r²SCAN predicts that interstitial Ne in CaCu4P2 in P42/mnm has a Ne-induced change in net cell magnetic moment (one atom added) of 0.00 μB.